DFT results

Ca2PtSnO6 (P21/c) by r2SCAN -> electron occupation of the 5d subshell per platinum atom 7.6, normalized first moment of the occupied Pt 5d projected density of states about the VBM -3.74 eV, electron occupation of the 5s subshell per tin atom 0.6, normalized first moment of the occupied Sn 5s projected density of states about the VBM -7.57 eV, electron occupation of the 5p subshell per tin atom 0.9, normalized first moment of the occupied Sn 5p projected density of states about the VBM -5.01 eV
CaPt3O4 (Pm-3n) by r2SCAN -> electron occupation of the 5d subshell per platinum atom 8.4, centre of gravity of the occupied Pt 5d states with respect to the Fermi energy -3.76 eV, electron occupation of the 2p subshell per oxygen atom 5.0, centre of gravity of the occupied O 2p states with respect to the Fermi energy -6.33 eV
La₃Ir₂Pd₂Ge₄ (Immm) by r2SCAN -> electron occupation of the 4d subshell per palladium atom 9.2, centre of gravity of the occupied Pd 4d states with respect to the Fermi energy -3.45 eV, electron occupation of the 4s subshell per germanium atom 1.3, centre of gravity of the occupied Ge 4s states with respect to the Fermi energy -9.05 eV, electron occupation of the 4p subshell per germanium atom 2.9, centre of gravity of the occupied Ge 4p states with respect to the Fermi energy -3.14 eV
FePt₅As (P4/mmm) by r2SCAN -> electron occupation of the 3d subshell per iron atom 6.3, centre of gravity of the occupied Fe 3d states with respect to the Fermi energy -4.65 eV, electron occupation of the 5d subshell per platinum atom 9.0, centre of gravity of the occupied Pt 5d states with respect to the Fermi energy -3.74 eV, electron occupation of the 4s subshell per arsenic atom 1.6, centre of gravity of the occupied As 4s states with respect to the Fermi energy -12.93 eV
TlPuSn₂Cl₈ (P-1) by r²SCAN+U -> electron occupation of the 5s subshell per tin atom 1.9, normalized first moment of the occupied Sn 5s projected density of states about the VBM -4.67 eV, electron occupation of the 5p subshell per tin atom 1.3, electron occupation of the 3p subshell per chlorine atom 5.4, normalized first moment of the occupied Cl 3p projected density of states about the VBM -2.60 eV
BaAcBiO₄ (Imma) by r2SCAN -> electron occupation of the 5p subshell per barium atom 5.8, normalized first moment of the occupied Ba 5p projected density of states about the VBM -11.51 eV, electron occupation of the 6s subshell per bismuth atom 1.8, normalized first moment of the occupied Bi 6s projected density of states about the VBM -8.33 eV, electron occupation of the 6p subshell per bismuth atom 1.3, normalized first moment of the occupied Bi 6p projected density of states about the VBM -3.52 eV
MgGa2O4 (Cm) by r2SCAN -> electron occupation of the 4s subshell per gallium atom 0.5, normalized first moment of the occupied Ga 4s projected density of states about the VBM -5.35 eV, electron occupation of the 4p subshell per gallium atom 0.8, normalized first moment of the occupied Ga 4p projected density of states about the VBM -3.25 eV, electron occupation of the 2p subshell per oxygen atom 5.1, normalized first moment of the occupied O 2p projected density of states about the VBM -2.06 eV
GdBi₃Cr₄O₁₂ (Pm) by r²SCAN+U -> electron occupation of the 6p subshell per bismuth atom 1.3, normalized first moment of the occupied Bi 6p projected density of states about the VBM -4.62 eV, electron occupation of the 3d subshell per chromium atom 4.1, normalized first moment of the occupied Cr 3d projected density of states about the VBM -2.54 eV, electron occupation of the 2p subshell per oxygen atom 5.0, normalized first moment of the occupied O 2p projected density of states about the VBM -3.52 eV
Rb₂AcNp₂O₇ (P2₁) by r²SCAN+U -> electron occupation of the 4p subshell per rubidium atom 5.9, normalized first moment of the occupied Rb 4p projected density of states about the VBM -10.94 eV, electron occupation of the 6d subshell per actinium atom 1.0, normalized first moment of the occupied Ac 6d projected density of states about the VBM -3.82 eV, electron occupation of the 5f subshell per actinium atom 0.4, normalized first moment of the occupied Ac 5f projected density of states about the VBM -3.22 eV
IrCu₂Zn₆ (P-3m1) by r2SCAN -> electron occupation of the 5d subshell per iridium atom 8.6, centre of gravity of the occupied Ir 5d states with respect to the Fermi energy -2.56 eV, electron occupation of the 3d subshell per copper atom 9.8, centre of gravity of the occupied Cu 3d states with respect to the Fermi energy -3.25 eV, electron occupation of the 3d subshell per zinc atom 10, centre of gravity of the occupied Zn 3d states with respect to the Fermi energy -7.75 eV
HfGaSi (Cmcm) by r2SCAN -> electron occupation of the 3p subshell per silicon atom 2.7, centre of gravity of the occupied Si 3p states with respect to the Fermi energy -3.81 eV
Hf₂VPtN (P4/mmm) by r2SCAN -> electron occupation of the 5d subshell per hafnium atom 2.8, centre of gravity of the occupied Hf 5d states with respect to the Fermi energy -3.01 eV, electron occupation of the 3d subshell per vanadium atom 3.7, centre of gravity of the occupied V 3d states with respect to the Fermi energy -1.84 eV, electron occupation of the 5d subshell per platinum atom 8.8, centre of gravity of the occupied Pt 5d states with respect to the Fermi energy -3.84 eV
Ti₅Ta₅P₆ (Amm2) by r2SCAN -> electron occupation of the 3d subshell per titanium atom 3.1, centre of gravity of the occupied Ti 3d states with respect to the Fermi energy -2.27 eV, electron occupation of the 5d subshell per tantalum atom 4.2, centre of gravity of the occupied Ta 5d states with respect to the Fermi energy -2.82 eV, electron occupation of the 3p subshell per phosphorus atom 3.6, centre of gravity of the occupied P 3p states with respect to the Fermi energy -5.10 eV
MgTiNi₂Sn₂ (R3m) by r2SCAN -> electron occupation of the 3d subshell per titanium atom 2.8, centre of gravity of the occupied Ti 3d states with respect to the Fermi energy -1.58 eV, electron occupation of the 3d subshell per nickel atom 8.9, centre of gravity of the occupied Ni 3d states with respect to the Fermi energy -1.95 eV, electron occupation of the 5s subshell per tin atom 1.5, centre of gravity of the occupied Sn 5s states with respect to the Fermi energy -7.54 eV
CaFeV(P2O7)2 (P1) by r²SCAN+U -> electron occupation of the 2p subshell per oxygen atom 5.1, normalized first moment of the occupied O 2p projected density of states about the VBM -4.52 eV
K3LiTl2I6 (C2/m) by r²SCAN+rVV10 -> electron occupation of the 3p subshell per potassium atom 6.0, normalized first moment of the occupied K 3p projected density of states about the VBM -12.99 eV, electron occupation of the 6s subshell per thallium atom 2.0, normalized first moment of the occupied Tl 6s projected density of states about the VBM -3.73 eV, electron occupation of the 6p subshell per thallium atom 1.0, electron occupation of the 5p subshell per iodine atom 5.6
YSeCl (Pmmn) by r²SCAN+rVV10 -> electron occupation of the 4d subshell per yttrium atom 1.7, electron occupation of the 4p subshell per selenium atom 4.7, normalized first moment of the occupied Se 4p projected density of states about the VBM -1.54 eV, electron occupation of the 3p subshell per chlorine atom 5.4, normalized first moment of the occupied Cl 3p projected density of states about the VBM -3.07 eV
Sc2RhPdGa4 (Amm2) by r2SCAN -> electron occupation of the 3d subshell per scandium atom 1.8, centre of gravity of the occupied Sc 3d states with respect to the Fermi energy -1.97 eV, electron occupation of the 4d subshell per rhodium atom 8.4, centre of gravity of the occupied Rh 4d states with respect to the Fermi energy -2.60 eV, electron occupation of the 4d subshell per palladium atom 9.2, centre of gravity of the occupied Pd 4d states with respect to the Fermi energy -3.82 eV
Ca₆PdO₈ (Fm-3m) by r2SCAN -> electron occupation of the 4d subshell per palladium atom 8.0, normalized first moment of the occupied Pd 4d projected density of states about the VBM -3.23 eV, electron occupation of the 2p subshell per oxygen atom 5.3, normalized first moment of the occupied O 2p projected density of states about the VBM -1.74 eV
K₂Na₃GaBr₆ (C2/m) by r²SCAN+rVV10 -> electron occupation of the 3p subshell per potassium atom 6.0, normalized first moment of the occupied K 3p projected density of states about the VBM -12.61 eV, electron occupation of the 4s subshell per gallium atom 1.9, normalized first moment of the occupied Ga 4s projected density of states about the VBM -2.95 eV, electron occupation of the 4p subshell per gallium atom 0.9, electron occupation of the 4p subshell per bromine atom 5.7
Ag4Au3Sn (Immm) by r2SCAN -> electron occupation of the 5p subshell per tin atom 3.0, centre of gravity of the occupied Sn 5p states with respect to the Fermi energy -3.74 eV
PrCu₂Sn₂ (P4/nmm) by r2SCAN -> electron occupation of the 5d subshell per praseodymium atom 2.3, centre of gravity of the occupied Pr 5d states with respect to the Fermi energy -2.22 eV, electron occupation of the 3d subshell per copper atom 9.7, centre of gravity of the occupied Cu 3d states with respect to the Fermi energy -3.38 eV, electron occupation of the 5s subshell per tin atom 1.4, centre of gravity of the occupied Sn 5s states with respect to the Fermi energy -7.73 eV
Ti5Rh4In (P4/mmm) by r2SCAN -> electron occupation of the 3d subshell per titanium atom 2.8, centre of gravity of the occupied Ti 3d states with respect to the Fermi energy -2.34 eV, electron occupation of the 4d subshell per rhodium atom 8.3, centre of gravity of the occupied Rh 4d states with respect to the Fermi energy -3.45 eV, electron occupation of the 5s subshell per indium atom 1.1, centre of gravity of the occupied In 5s states with respect to the Fermi energy -6.32 eV
Ba₂MgAu₄Al₃ (P-4m2) by r2SCAN -> electron occupation of the 5p subshell per barium atom 6.0, centre of gravity of the occupied Ba 5p states with respect to the Fermi energy -13.55 eV, electron occupation of the 5d subshell per gold atom 9.7, centre of gravity of the occupied Au 5d states with respect to the Fermi energy -5.05 eV, electron occupation of the 3p subshell per aluminum atom 2.6, centre of gravity of the occupied Al 3p states with respect to the Fermi energy -2.70 eV